Simulation summary

compound  space group  method  enthalpy of formation [eV/atom]
CdSnGeS₄  I4̄  r2SCAN+rVV10  -0.48
ZrTi₂O  Cmmm  r²SCAN  -1.56
Cd2P2Se6  R-3  r2SCAN+D4  -0.42
Sn(TeO₃)₂  Pc  r²SCAN  -1.30
CdAtIO₆  P2₁2₁2₁  r2SCAN+D4  -0.66
Ta₂ReB₂  P4/mbm  r²SCAN  -0.77
ScAlN2  Pmc21  r²SCAN  -1.72
BaNi2Al9  P6/mmm  r²SCAN  -0.40